Computed values

[r2SCAN] cubic BiCu₃Mn₄O₁₂ [Im3̄, no. 204]: heat of formation = -1.56 eV atom⁻¹
[r2SCAN] trigonal Co₂PtO₆ [P3̄1m, no. 162]: heat of formation = -0.85 eV atom⁻¹
[r2SCAN] monoclinic FeVO₃ [C2/m, no. 12]: heat of formation = -2.15 eV atom⁻¹
[r2SCAN+rVV10] Rb2Tl8S5 [C2]: heat of formation = -0.56 eV atom⁻¹
[r2SCAN+U] orthorhombic CoPd₂O₄ [Imma, no. 74]: heat of formation = -0.72 eV atom⁻¹
[r2SCAN+U+rVV10] YMnO3 [P21/m]: heat of formation = -3.01 eV atom⁻¹
[r2SCAN] orthorhombic Y₂Tl₃ [Fdd2, no. 43], no spin: heat of formation = -0.41 eV atom⁻¹
[r2SCAN+rVV10] triclinic Li₃B₂Cl₉ [P1̄, no. 2]: heat of formation = -1.55 eV atom⁻¹
[r2SCAN+U] tetragonal Li₂FeSiO₄ [P4̄2m, no. 111]: heat of formation = -2.46 eV atom⁻¹
[r2SCAN+U] monoclinic MoOF₂ [P2/m, no. 10]: heat of formation = -2.43 eV atom⁻¹
[r2SCAN] NbB3 [P63/mmc]: heat of formation = -0.44 eV atom⁻¹
[r2SCAN] cubic ScPt₂Ga [Fm3̄m, no. 225], no spin: heat of formation = -1.01 eV atom⁻¹
[r2SCAN+U] Co3O2(BO3) [P2/m]: heat of formation = -1.66 eV atom⁻¹
[r2SCAN] tetragonal Re₄CoAl₃ [P4/mmm, no. 123]: heat of formation = -0.35 eV atom⁻¹
[r2SCAN+U] WMoO6 [Pc]: heat of formation = -2.05 eV atom⁻¹
[r2SCAN] double perovskite La₂MgTiO₆: heat of formation = -3.57 eV atom⁻¹
[r2SCAN] cubic CoZn [Pm3̄m, no. 221]: heat of formation = 0.11 eV atom⁻¹
[PBE] ZnPtF6 [R-3]: heat of formation = -1.72 eV atom⁻¹
[r2SCAN] BaThAt6 [P-31c]: heat of formation = -1.38 eV atom⁻¹
[HSE06] Ba2LuBiO6 [R-3]: heat of formation = -2.46 eV atom⁻¹
[r2SCAN+rVV10] K2Te7 [P-1], no spin: heat of formation = -0.45 eV atom⁻¹
[r2SCAN] orthorhombic CsK₃Au₄ [Pmm2, no. 25], no spin: heat of formation = -0.33 eV atom⁻¹
[r2SCAN] rhombohedral Lu₆Ta₃N₇ [R3̄m, no. 166], no spin: heat of formation = -1.65 eV atom⁻¹
[PBE] cubic GaTa₄Te₄Se₄ [F4̄3m, no. 216]: heat of formation = -0.41 eV atom⁻¹